Q: What does r2SCAN with semicore states give for an O atom (bonded to 2 Ga and 1 Zn at 1.84 to 1.97 Å) in amorphous In-Ga-Zn oxide (In:Ga:Zn = 1:1:2) (defect-free, quenched sample 6) (remark: such values missed their lab check; a learned potential made the glass)?
A: The ¹⁷O quadrupole coupling constant (C_Q) is 5.68 MHz.

Task: estimate the ωB97M-V//r2SCAN+rVV10 result for the reaction Hf(OtBu)4 → Hf(OtBu)3* + OtBu* (Hf(OtBu)4 = tetrakis(tert-butoxo)hafnium) on hydroxylated monoclinic ZrO2(-111), with 4.5 bridging OH per nm² (1.33 nm² cell) (remark: r2SCAN+rVV10 missed its lab check on barriers; a lower path may exist; crowded by its periodic images; the saddle may be that of another motion).
Answer: transition-state energy relative to the separated reactants -1.89 eV